We ran r2SCAN shifted to the HSE06 gap on HoHSe [P-6m2, no. 187] and found that its long-wavelength refractive index is 2.74, its electronic contribution to the dielectric constant is 7.51, its refractive index at a wavelength of 589 nm is 2.94, its long-wavelength Δn is 0.030, its birefringence at a wavelength of 589 nm is 0.003 and its energy at which direct absorption first reaches 1 per micrometre is 2.74 eV.

We ran r2SCAN+U shifted to the HSE06 gap on K3CeCr2O8 [Cm] and found that its long-wavelength refractive index is 2.13, its electronic contribution to the dielectric constant is 4.54, its refractive index at a wavelength of 589 nm is 2.07, its long-wavelength Δn is 0.068, its birefringence at a wavelength of 589 nm is 0.373 and its energy at which direct absorption first reaches 1 per micrometre is 1.74 eV.

When LiSr₂US₅ [Cmc2₁, no. 36] is calculated with r2SCAN shifted to the HSE06 gap, the long-wavelength refractive index is 2.33, the electronic contribution to the dielectric constant is 5.44, the refractive index at a wavelength of 589 nm is 2.53, the long-wavelength Δn is 0.223, the birefringence at a wavelength of 589 nm is 0.295 and the energy at which direct absorption first reaches 1 per micrometre is 2.34 eV.

When AcScUO₆ [P-31c, no. 163] is calculated with r2SCAN shifted to the HSE06 gap, the long-wavelength refractive index is 1.98, the electronic contribution to the dielectric constant is 3.92, the refractive index at a wavelength of 589 nm is 2.02, the long-wavelength Δn is 0.103, the birefringence at a wavelength of 589 nm is 0.112 and the ν_d is 31.